Calculated properties

hybrid DFT (HSE06) run on CuAu-ordered CuInS2 (space group P-4m2), -0.5% uniaxial strain along [110] finished: calculated smallest direct gap = 1.248 eV, median energy of the optical transitions = 6.465 eV, energy relative to the unstrained cell = 0.126 meV/atom, uniaxial stress, positive in tension = -0.160 GPa [measured: unstrained CuInS2 (chalcopyrite, I-42d): band gap = 1.5 eV]
WC run on MgAlInHfO6 (space group R3) finished: calculated smallest direct gap = 3.622 eV